First-principles data

Formula	Space group	System	Method	Remark	Number of singly occupied orbitals in the +3 charge state	Number of singly occupied orbitals in the +2 charge state	Number of singly occupied orbitals in the +1 charge state	μ_Re in the PAW sphere at defect charge state q = +3 [μ_B]	μ_Re in the PAW sphere at defect charge state q = +2 [μ_B]
zinc-blende CdS	F-43m	Re replacing Cd (Re<sub>Cd</sub>)	r²SCAN	the spin is unsure	2	1	0.0	1.31	0.70